Computed values

At the r²SCAN+rVV10 level, TeS2 (space group C2) (at 2 GPa) shows a longest center-to-vertex distance in the S coordination polyhedron of 2.075 Å and a ΔV/V of -9.630 %. According to DFT-r2SCAN, orthorhombic HfSr2S4 (space group Pbam, no. 55) (+1% uniaxial strain along [010]) has a longest center-to-vertex distance in the S coordination polyhedron of 2.633 Å and an average strain perpendicular to the loading direction of -0.315 %. According to DFT-HSE06, triclinic AuLa3S6 (space group P-1, no. 2) (-1.2% biaxial strain in the (001) plane) has a longest center-to-vertex distance in the S coordination polyhedron of 2.887 Å and an out-of-plane strain ε⊥ for the (001) orientation of 1.543 %. According to DFT-r2SCAN, orthorhombic tin monosulfide (space group Pnma, no. 62) (+2% biaxial strain in the (100) plane) has a longest center-to-vertex distance in the S coordination polyhedron of 2.655 Å and an out-of-plane strain ε⊥ for the (100) orientation of -1.466 %. At the HSE06+D3 level, orthorhombic SbNS2Cl6 (space group Immm, no. 71) (at 0.5 GPa) shows a longest center-to-vertex distance in the S coordination polyhedron of 1.474 Å and a ΔV/V of -4.627 %. According to rVV10, SiS (space group Cmc21) (+3% biaxial strain in the (010) plane) has a longest center-to-vertex distance in the S coordination polyhedron of 2.201 Å and an out-of-plane strain ε⊥ for the (010) orientation of -3.175 %. At the DFT-r2SCAN level, orthorhombic PdRb2S2 (space group Immm, no. 71) (+1% uniaxial strain along [100]) shows a longest center-to-vertex distance in the S coordination polyhedron of 2.397 Å and an average strain perpendicular to the loading direction of -0.258 %. According to DFT-r2SCAN, CsSiS3 (space group P-1) (+0.75% uniaxial strain along [100]) has a longest center-to-vertex distance in the S coordination polyhedron of 2.412 Å and an average strain perpendicular to the loading direction of -0.252 %.